Computed values

VTi₂Si₂ (P4/mbm, tetragonal)
functional: DFT (PBEsol)
electronic DOS in a window of about ±0.4 eV centered on the Fermi energy: 0.616 states/eV per atom
maximum zone-centre phonon frequency ω_max of the modelled cell: 484.2 cm⁻¹

Cd3Zn3S2Te4 (Cm)
functional: Stillinger-Weber (force field)
mean atomic volume: 27.9 Å^3/atom

MoCrSi₄C₆ (P3m1, trigonal)
functional: TPSS
calculated electronic band gap: 0.00 eV

Sc2MgZn (P4/mmm)
functional: HSEsol
electronic DOS in a window of about ±0.2 eV centered on the Fermi energy: 0.650 states/eV per atom